Computed values

Sc2Ga3N5 (Imm2); MACE-MPA-0 (machine-learned potential); volume: 12.8 Å³/atom
Na2TlInBr4 (P2/m), under uniaxial strain of +1.5% in the [100] direction; hybrid DFT (HSE06); volume: 32.5 Å³/atom